Computed values

amorphous HfO2 with 6.7 OH per nm², tetrakis(dimethylamido)hafnium adsorbed on a full inhibitor layer of pinacolborane (bound by HBpin + H* → BC6H12O2* + H2; 3.3 per nm²), 1.19 nm² cell
functional: transition-state theory on optB88-vdW//r2SCAN+rVV10
remark: not checked against measurements; one patch of a glass that a learned potential made; with estimated vibrations
log10(k_des/s⁻¹) for molecular desorption at 150 °C: 9.3
log10(k_des/s⁻¹) for molecular desorption at 250 °C: 11.2
log10(k_des/s⁻¹) for molecular desorption at 350 °C: 12.4

(101)-oriented α-cristobalite SiO2 capped with 4.9 Cl atoms per nm² of surface, bis(ethylbenzene)molybdenum adsorbed, 1.63 nm² periodic slab model
functional: transition-state theory on rev-vdW-DF2//r2SCAN+rVV10
remark: not checked against measurements
log10(k_des/s⁻¹) for molecular desorption at 150 °C: 12.5